Simulation summary

crystal & system & theory & result \\
\hline
third transition state in the aqueous cleavage of the Si-N bond of Si(OSiH3)2(NH2)-NHSiH3 (a cluster model of silicon oxynitride) by two HF & 3 further explicit waters, etchant at 1 mol/L, its parts already together, associative path; at this point: Si-F forms & ωB97M-V/SMD//B3LYP-D4 & bond order (Wiberg) of the Si–N linkage to the departing fragment 0.48; central Si atomic charge (IAO) 1.88 e; intrinsic atomic orbital (IAO) charge of the departing nitrogen -0.94 e; Wiberg bond index (WBI) for the incipient Si–F bond 0.08 \\
TS2 for Si–N bond cleavage in Si(CH2SiH3)(OH)2-NHSiH3 (SiCN cluster model) by aqueous H2F3⁻ & 3 further explicit waters, etchant at 1 mol/L, associative path; at this point: Si-N breaks & ωB97M-V/SMD//B3LYP-D4 & bond order (Wiberg) of the Si–N linkage to the departing fragment 0.20; central Si atomic charge (IAO) 1.84 e; intrinsic atomic orbital (IAO) charge of the departing nitrogen -0.97 e \\
second reaction intermediate for cleavage of the Si–N bond in SiF3-NHSiF3 (silicon nitride cluster model) by OH⁻ in aqueous solution & 3 further explicit waters, etchant at 1 mol/L, associative path; at this point: adduct & ωB97M-V/SMD//B3LYP-D4 & bond order (Wiberg) of the Si–N linkage to the departing fragment 0.59; central Si atomic charge (IAO) 1.92 e; intrinsic atomic orbital (IAO) charge of the departing nitrogen -1.22 e \\
fifth intermediate in the aqueous cleavage of the Si-N bond of Si(NH2)2-NH in the ring Si(NH2)2NH(SiH2NH)3 (a cluster model of silicon nitride) by water (helped by H3PO4) & 3 further explicit waters, etchant at 1 mol/L, associative path; at this point: adduct & ωB97M-V/SMD//B3LYP-D4 & bond order (Wiberg) of the Si–N linkage to the departing fragment 0.71; central Si atomic charge (IAO) 1.73 e; intrinsic atomic orbital (IAO) charge of the departing nitrogen -1.18 e; Wiberg index of the Si–O bond just formed 0.74 \\